With DFT-r2SCAN, we obtain for monoclinic Pd2CuAu4 (space group No. 12) a Pd 4d partial density of states at the Fermi level per eV per Pd atom of 0.28, a Cu 3d partial density of states at the Fermi level per eV per Cu atom of 0.10 and an Au 5d partial density of states at the Fermi level per eV per Au atom of 0.080.
Calculations on tetragonal Sr2TaNb4O9 (space group No. 123) with DFT-r2SCAN yield a Sr 4d partial density of states at the Fermi level per eV per Sr atom of 0.020, a Ta 5d partial density of states at the Fermi level per eV per Ta atom of 0.38, a Nb 4d partial density of states at the Fermi level per eV per Nb atom of 0.37 and an O 2p partial density of states at the Fermi level per eV per O atom of 0.027.
With DFT-r2SCAN, we obtain for tetragonal Mg2Co2Si (space group No. 127) a Co 3d partial density of states at the Fermi level per eV per Co atom of 1.29 and a Si 3p partial density of states at the Fermi level per eV per Si atom of 0.31.
With DFT-r2SCAN, we obtain for TiMnPd4 (space group C2/m) a Ti 3d partial density of states at the Fermi level per eV per Ti atom of 0.94, a Mn 3d partial density of states at the Fermi level per eV per Mn atom of 0.28 and a Pd 4d partial density of states at the Fermi level per eV per Pd atom of 0.19.
With DFT-r2SCAN, we obtain for monoclinic Pt8Cu2Au (space group No. 12) a Pt 5d partial density of states at the Fermi level per eV per Pt atom of 1.13, a Cu 3d partial density of states at the Fermi level per eV per Cu atom of 0.37 and an Au 5d partial density of states at the Fermi level per eV per Au atom of 0.34.
With DFT-r2SCAN, we obtain for monoclinic Mg3Au4Ga7 (space group No. 12) an Au 5d partial density of states at the Fermi level per eV per Au atom of 0.068, a Ga 4s partial density of states at the Fermi level per eV per Ga atom of 0.087 and a Ga 4p partial density of states at the Fermi level per eV per Ga atom of 0.31.
Calculations on tetragonal CeOs2Si2 (space group No. 139) with DFT-r2SCAN yield a Ce 5d partial density of states at the Fermi level per eV per Ce atom of 0.52, a Ce 4f partial density of states at the Fermi level per eV per Ce atom of 1.67, an Os 5d partial density of states at the Fermi level per eV per Os atom of 0.57 and a Si 3p partial density of states at the Fermi level per eV per Si atom of 0.19.
Calculations on orthorhombic Zr4BN (space group No. 74) with DFT-r2SCAN yield a Zr 4d partial density of states at the Fermi level per eV per Zr atom of 0.42, a B 2p partial density of states at the Fermi level per eV per B atom of 0.12 and a N 2p partial density of states at the Fermi level per eV per N atom of 0.046.
Calculations on Co7Ga (space group Fm-3m) with DFT-r2SCAN yield a Co 3d partial density of states at the Fermi level per eV per Co atom of 0.80, a Ga 4s partial density of states at the Fermi level per eV per Ga atom of 0.024 and a Ga 4p partial density of states at the Fermi level per eV per Ga atom of 0.19.
Calculations on monoclinic Pd3AgTe (space group No. 11) with DFT-r2SCAN yield a Pd 4d partial density of states at the Fermi level per eV per Pd atom of 0.28, an Ag 4d partial density of states at the Fermi level per eV per Ag atom of 0.052, a Te 5s partial density of states at the Fermi level per eV per Te atom of 0.068 and a Te 5p partial density of states at the Fermi level per eV per Te atom of 0.41.
Calculations on orthorhombic Sr5Pd6P6 (space group No. 51) with DFT-r2SCAN yield a Sr 4d partial density of states at the Fermi level per eV per Sr atom of 0.22, a Pd 4d partial density of states at the Fermi level per eV per Pd atom of 0.27 and a P 3p partial density of states at the Fermi level per eV per P atom of 0.44.
With r²SCAN+rVV10, we obtain for rhombohedral ScIn2Se4 (space group No. 166) a Sc 3d partial density of states at the Fermi level per eV per Sc atom of 1.46, an In 5s partial density of states at the Fermi level per eV per In atom of 0.46, an In 5p partial density of states at the Fermi level per eV per In atom of 0.10 and a Se 4p partial density of states at the Fermi level per eV per Se atom of 0.21.
With DFT-r2SCAN, we obtain for monoclinic CuCoS4 (space group No. 14) a Cu 3d partial density of states at the Fermi level per eV per Cu atom of 0.30, a Co 3d partial density of states at the Fermi level per eV per Co atom of 0.61 and a S 3p partial density of states at the Fermi level per eV per S atom of 0.24.
Calculations on tetragonal Y2Ni2Pt5Zn (space group No. 127) with DFT-r2SCAN yield an Y 4d partial density of states at the Fermi level per eV per Y atom of 0.29, a Ni 3d partial density of states at the Fermi level per eV per Ni atom of 0.89, a Pt 5d partial density of states at the Fermi level per eV per Pt atom of 0.40 and a Zn 3d partial density of states at the Fermi level per eV per Zn atom of 0.010.
Calculations on rhombohedral LaPdPtZn (space group No. 160) with DFT-r2SCAN yield a La 5d partial density of states at the Fermi level per eV per La atom of 0.54, a La 4f partial density of states at the Fermi level per eV per La atom of 0.059, a Pd 4d partial density of states at the Fermi level per eV per Pd atom of 0.11, a Pt 5d partial density of states at the Fermi level per eV per Pt atom of 0.14 and a Zn 3d partial density of states at the Fermi level per eV per Zn atom of 0.010.
With DFT-r2SCAN, we obtain for tetragonal Y2WC2 (space group No. 136) an Y 4d partial density of states at the Fermi level per eV per Y atom of 0.44, a W 5d partial density of states at the Fermi level per eV per W atom of 0.56 and a C 2p partial density of states at the Fermi level per eV per C atom of 0.093.